optPBE-vdW run on ZrScN2 in No. 123, -1.5% [110] uniaxial strain, lateral dimensions fixed finished: lowest optical phonon at the zone centre (negative if imaginary) = 235.2 cm⁻¹
PBEsol run on BiZr2Sc2Sb in No. 107 finished: lowest optical phonon at the zone centre (negative if imaginary) = 71.38 cm⁻¹
MACE-MPA-0 (machine-learned potential) run on BiCdNa in No. 216 finished: lowest optical phonon at the zone centre (negative if imaginary) = 82.22 cm⁻¹
PBEsol run on NiYP in No. 194 finished: lowest optical phonon at the zone centre (negative if imaginary) = 128.4 cm⁻¹